Formula, Space group, Functional, Result
Rb3Mg2I2Br5, I4/mmm, r2SCAN shifted to the HSE06 gap + spin-orbit coupling, ordinary refractive index at 589 nm 1.83; c-axis refractive index at 589 nm 1.86
TlInCr2O8, C2/m, r2SCAN shifted to the HSE06 gap, RI at 589 nm (almost normal to the bc plane) 2.11; refractive index along the b axis at 589 nm 2.19; principal refractive index at 589 nm (axis inclined 5° to c) 2.21
rhombohedral Cl2CuRb, "R-3m, No. 166", r2SCAN+rVV10 shifted to the HSE06 gap, ordinary refractive index at 589 nm 1.49; c-axis refractive index at 589 nm 1.57
tetragonal AsCuSr, "I41md, No. 109", r2SCAN shifted to the HSE06 gap, ordinary refractive index at 589 nm 3.95; c-axis refractive index at 589 nm 5.49
C6H4AgNO2, P21/c, r2SCAN+rVV10 shifted to the HSE06 gap, principal refractive index at 589 nm (axis inclined 34° to c) 1.69; refractive index along the b axis at 589 nm 2.07; refractive index at 589 nm in a direction 39° from the a axis 2.08
Ba2InSbTe5, Cmc21, r2SCAN+rVV10 shifted to the HSE06 gap, a-axis refractive index at 589 nm 4.83; refractive index along the b axis at 589 nm 3.46; c-axis refractive index at 589 nm 4.07
triclinic MnNi2O24P6V3, "P1, No. 1", r2SCAN+U shifted to the HSE06 gap, principal refractive index at 589 nm (axis inclined 29° to c) 1.40; refractive index at 589 nm in a direction 58° from the a axis 1.67; refractive index for 589 nm light polarised at an angle of 49° to the b-axis 1.82
monoclinic F6KLiV, "C2, No. 5", r2SCAN+U shifted to the HSE06 gap, refractive index at 589 nm in a direction 43° from the a axis 1.47; principal refractive index at 589 nm (axis inclined 43° to c) 1.49; refractive index along the b axis at 589 nm 1.49
rhombohedral IrLi2O6Pa, "R-3, No. 148", r2SCAN shifted to the HSE06 gap, ordinary refractive index at 589 nm 2.77; c-axis refractive index at 589 nm 2.09
trigonal As2Mg2Sr, "P-3m1, No. 164", r2SCAN+rVV10 shifted to the HSE06 gap, ordinary refractive index at 589 nm 3.11; c-axis refractive index at 589 nm 3.17
triclinic F9O3V4, "P1, No. 1", r2SCAN+U shifted to the HSE06 gap, principal refractive index at 589 nm (axis inclined 3° to c) 1.65; refractive index at 589 nm in a direction 20° from the a axis 1.93; refractive index for 589 nm light polarised at an angle of 21° to the b-axis 2.02
Li2HfTeO6, R3, r2SCAN shifted to the HSE06 gap, ordinary refractive index at 589 nm 1.93; c-axis refractive index at 589 nm 1.94